First-principles data

According to GW (G0W0@PBEsol), MgZnGe₂O₆ [R3, #146] has a theoretical VBM–CBM gap of 5.42 eV. According to HSE06, TiSn₃S₈ [R3̄m, #166] has a theoretical VBM–CBM gap of 1.29 eV. According to PBEsol, a 2D form of TaWS₂Se₂ has a theoretical VBM–CBM gap of 0.00 eV. According to HSE06, SiC₇ [P4̄3m, #215] has a theoretical VBM–CBM gap of 3.78 eV. According to r2SCAN, CuAuO₂ [R3̄m, #166] (under an applied pressure of 8 GPa) has a theoretical VBM–CBM gap of 0.00 eV. At the r2SCAN level, PtPd₂NiSi₄ [P4mm, #99] shows a theoretical VBM–CBM gap of 0.00 eV. At the HSE06 level, PbSnSe₂ [R3̄m, #166] (remark: doubtful: the step to a band edge, which was taken from another method's bands, may not hold here) shows a theoretical VBM–CBM gap of 0.00 eV. According to rVV10, MgSnS₂ [P4/nmm, #129] (under an applied pressure of 6 GPa) has a theoretical VBM–CBM gap of 0.28 eV. At the PBE0 level, Mg₃Pb₅S₇Se [R3m, #160] ((0001) biaxial strain, ε = -0.8%) shows a theoretical VBM–CBM gap of 0.84 eV. At the revPBE level, beta-lithium aluminide ((001) biaxial strain, ε = +1.5%) shows a theoretical VBM–CBM gap of 0.00 eV. When unstrained LiAl (NaTl type, Fd-3m) is measured, the band gap is 0 eV (metallic, no gap). According to WC, IrRhCo2 [Cm] has a theoretical VBM–CBM gap of 0.00 eV. According to r2SCAN, PtS [P42/mmc] (-2% biaxial strain in the (001) plane) has a theoretical VBM–CBM gap of 0.76 eV. When unstrained PtS (P42/mmc) is measured, the optical gap is 0.8 eV (300 K, direct).